DFT results

TiSe2, Zr substituting for Ti in a sheet, 1 in 12 by DFT-r2SCAN -> ionization potential 5.45 eV
AgAlSSe (Cc), (0 1 0) slab, 8.2 Å film by DFT-PBEsol -> ionization potential 5.77 eV
Ruddlesden–Popper KLaTiO4, (1 0 0) slab, 9.5 Å film by r2SCAN+rVV10 -> ionization potential 4.69 eV
LaBa2TaO6 (C2/m), (0 1 0) slab, 12.1 Å film by PW91 -> ionization potential 4.70 eV
In2GaSbAs2 (P3m1), (11-20) slab, 4.4 Å film by DFT (LDA) -> ionization potential 5.24 eV
SrCuO2 (Cmcm), (0 0 1) slab, 4.0 Å film by DFT-PBE -> ionization potential 4.20 eV
NaBiSeTe (R3m), (11-20) slab, 6.5 Å film by DFT-PBE -> ionization potential 4.58 eV
HfPt3S3Se5 (Pm), sheet, 2 layers by DFT-HSE06 (remark: doubtful) -> ionization potential 5.86 eV